Calculated properties

rev-vdW-DF2 run on Zn in place of one Ti atom 0.2 Å below the TiN(100) surface (remark: this method missed its lab check on pure metals; run without spin, though it may be magnetic) finished: ΔE_sub (Zn from Zn(s), Ti to Ti(s)) = 3.67 eV, impurity segregation energy, E(this site) − E(same site type 4.2 Å deep) = -0.56 eV
BEEF-vdW on rescaled rev-vdW-DF2 geometries run on Mo_Al in RuAl(110) (Al/Ru-terminated, site depth 2.1 Å) (remark: the same calculation in rev-vdW-DF2 missed its lab check on pure metals) finished: ΔE_sub (Mo from Mo(s), Al to Al(s)) = 0.63 eV, impurity segregation energy, E(this site) − E(same site type 4.2 Å deep) = -0.02 eV
rev-vdW-DF2 run on substitutional Sb at the Ti site 5.1 Å below the Si/Ti-terminated Ti₅Si₃(0001) surface (remark: this method missed its lab check on pure metals) finished: ΔE for host + SbH₃(g) → host with Sb in place of one Ti + 3/2 H₂(g) + Ti(s) = 1.06 eV
r2SCAN+rVV10 on rescaled rev-vdW-DF2 geometries run on single hydrogen solute atom on a substitutional site 2.3 Å below the (10-11) surface of ruthenium, H against the vacancy wall, formation of the vacancy counted (remark: the same calculation in rev-vdW-DF2 missed its lab check on pure metals) finished: E_f(H_Ru) with μ_H = ½ E(H₂, g) and μ_Ru from bulk Ru = 2.62 eV, impurity segregation energy, E(this site) − E(same site type 4.4 Å deep) = 0.03 eV
RPBE on rescaled rev-vdW-DF2 geometries run on Nb_Ti in TiSi₂(131) (C54 phase, Si/Ti termination, site depth 2.8 Å), c > b > a cell setting (remark: the same calculation in rev-vdW-DF2 missed its lab check on pure metals) finished: ΔE_sub (Nb from Nb(s), Ti to Ti(s)) = -0.07 eV, impurity segregation energy, E(this site) − E(same site type 4.6 Å deep) = -0.01 eV
BEEF-vdW on rescaled rev-vdW-DF2 geometries run on Si-terminated ZrSi₂(021) slab with one Nb atom substituted for Si in its uppermost atomic plane, unit-cell axes c < a < b (remark: the same calculation in rev-vdW-DF2 missed its lab check on pure metals) finished: ΔE_sub (Nb from Nb(s), Si to Si(s)) = 2.27 eV, impurity segregation energy, E(this site) − E(same site type 5.6 Å deep) = 0.63 eV
rev-vdW-DF2 run on Ir-substituted Ta(110) (one host atom replaced in the top layer) (remark: this method missed its lab check on pure metals) finished: ΔE_sub (Ir from Ir(s), Ta to Ta(s)) = -1.66 eV, impurity segregation energy, E(this site) − E(same site type 4.6 Å deep) = 0.26 eV
rev-vdW-DF2 run on substitutional Pd at the Si site 5.0 Å below the Ni/Si-terminated NiSi(010) surface, unit cell with b < a < c (remark: this method missed its lab check on pure metals) finished: ΔE_sub (Pd from Pd(s), Si to Si(s)) = 1.45 eV
rev-vdW-DF2 run on one tungsten atom incorporated substitutionally on the tantalum sublattice 0.9 Å beneath the epsilon-TaN(10-11) surface terminated by nitrogen (remark: this method missed its lab check on pure metals) finished: ΔE_sub (W from W(s), Ta to Ta(s)) = 1.43 eV, impurity segregation energy, E(this site) − E(same site type 3.3 Å deep) = 0.01 eV
rev-vdW-DF2 run on I in place of one Si atom 2.7 Å below the Si-terminated hexagonal MoSi2(10-11) surface (remark: this method missed its lab check on pure metals; metastable, as a structure with a displaced host atom lies over 1 eV lower) finished: I-for-Si substitutional energy with μ(I) = E(HI, gas) − ½E(H₂, gas) and μ(Si) = E(solid Si) per atom = 3.67 eV, impurity segregation energy, E(this site) − E(same site type 4.5 Å deep) = -0.56 eV
BEEF-vdW on rescaled rev-vdW-DF2 geometries run on substitutional Zr at the Si site 1.9 Å below the Co/Si-terminated CoSi₂(110) surface (remark: the same calculation in rev-vdW-DF2 missed its lab check on pure metals) finished: ΔE_sub (Zr from Zr(s), Si to Si(s)) = 0.31 eV, impurity segregation energy, E(this site) − E(same site type 3.8 Å deep) = -0.15 eV
BEEF-vdW on rescaled rev-vdW-DF2 geometries run on Zr_Ni in FM Ni(111) (site depth 2.0 Å) (remark: the same calculation in rev-vdW-DF2 missed its lab check on pure metals) finished: Zr-on-Ni substitutional formation energy E_form with chemical potentials from the elemental solids (Ni ferromagnetic) = -1.20 eV, impurity segregation energy, E(this site) − E(same site type 4.0 Å deep) = -0.33 eV
rev-vdW-DF2 run on substitutional Br at the Ti site 5.1 Å below the Si/Ti-terminated TiSi(210) surface, axes labelled so that b < c < a (remark: this method missed its lab check on pure metals) finished: Br-for-Ti substitutional energy with μ(Br) = E(HBr, gas) − ½E(H₂, gas) and μ(Ti) = E(solid Ti) per atom = 5.62 eV